With GGA-PBEsol, we obtain for Ba₂Al₂O₅ (space group I4̄2m) a mean atomic volume of 14 Å^3/atom.
With MACE-MPA-0 (machine-learned potential), we obtain for Zn4SnSiO8 (space group I-4) a mean atomic volume of 13 Å^3/atom.